DFT results

With r2SCAN meta-GGA, we obtain for ordered Ga<sub>0.5</sub>Al<sub>0.5</sub>P (P3m1) an a-axis lattice constant of 3.851 Å, a c-axis lattice parameter of 12.68 Å, a density ρ of 3.234 g/cc, an average distance from each atom to its closest neighbor of 2.362 Å, a shortest Al nearest-neighbour distance of 2.361 Å and a longest center-to-vertex distance in the Al coordination polyhedron of 2.376 Å.

With GGA-PBEsol, we obtain for MoO<sub>9</sub>RuW (P4mm) (+2% (110) biaxial strain, out-of-plane dimension fixed) an average distance from each atom to its closest neighbor of 1.868 Å, a shortest O nearest-neighbour distance of 1.820 Å and a longest center-to-vertex distance in the O coordination polyhedron of 2.052 Å.

Calculations on BaO<sub>6</sub>SrTi<sub>2</sub> (Fm-3m) (+2.4% (001) biaxial strain) with GGA-PBE yield a calculated band gap E<sub>g</sub> of 1.7 eV. In the lab, Ba0.5Sr0.5TiO3 (alloy, Pm-3m) shows an optical gap of 3.2 eV (film, spin-coated at 8000 rpm on Si, annealed at 850 C, Tauc plot from reflectance).

Calculations on NiO<sub>5</sub>PSr (C2) with PBE+U yield an a-axis lattice constant of 12.45 Å, a lattice constant b of 7.197 Å, a c-axis lattice parameter of 7.279 Å and an angle β between the conventional lattice vectors a and c of 90.00 deg.

Calculations on C11b CuZr<sub>2</sub> with EAM (force field) (remark: doubtful: it relaxed to a cell whose proportions differ from the given one's by over 8%; without LO-TO splitting) yield a top zone-centre optical mode of 219 1/cm.

Calculations on Hf3ZrO8 (Amm2) (+5.4% shear strain between [010] and [100]) with GGA-PBE yield a calculated minimum direct band gap of 4.181 eV.

Calculations on ordered ZnS<sub>0.5</sub>Se<sub>0.5</sub> (P3m1) (under uniaxial strain of -2.25% in the [0001] direction, other dimensions fixed) with GGA-PBEsol (remark: without LO-TO splitting) yield a top zone-centre optical mode of 317 1/cm.

Calculations on Bi3InS3Se3 (R3m) (+1% biaxial strain in the (001) plane) with PBE0 yield a calculated band gap E<sub>g</sub> of 1.5 eV.